Task: estimate the CCSD(T)//ωB97X-D3(BJ) result for the gas-phase dissociation SeMeCl → SeMe + Cl (remark: not checked against measurements).
Answer: bond dissociation energy at 0 K 2.58 eV

Q: What does r²SCAN on HSE06 geometries give for carbon substituting for silicon adjacent to carbon substituting for oxygen in α-quartz silica (#154) (charge +1, spin 1/2, about C1 symmetry, nucleus: O with 1 C at 1.28 Å and 1 Si at 1.71 Å, 2.41 Å from the atom with the most spin) (remark: in a test radical the isotropic part was over 25% off the all-electron value)?
A: The isotropic ¹⁷O hyperfine coupling a is -8.95 MHz and the axial ¹⁷O hyperfine coupling b (A∥ = a + 2b) is -9.60 MHz.

Task: estimate the RPBE//rev-vdW-DF2 result for the cyclo[CH(CH3)CH2CH2CH2CH2] surface species on iridium (211) (remark: the same calculation in rev-vdW-DF2 missed its lab check).
Answer: adsorption energy (negative if bound) 0.19 eV and formation energy (against CH4(g) and H2(g)) 5.04 eV

Task: estimate the r²SCAN+rVV10 + transition-state theory with a kT/h prefactor result for a Si-centred dangling bond with mixed Si₂Ge back-bonding in HfO2/SiO2/Si0.5Ge0.5(001) strained to Si (0.6 Å into the Si0.5Ge0.5 from interface 4, the lower (001) face of Si0.5Ge0.5 against SiO2, total charge 0, reaction: Si• + H2 → Si-H + H) (remark: one path at one site in one model; the released atom ends up bonded, not free; the products have a lower arrangement; the same calculation in HSE06 missed its lab check).
Answer: log10 of the zero-point-corrected reverse rate per second (at 125 °C) 5.4 and log10 of the zero-point-corrected reverse rate per second (at 400 °C) 8.7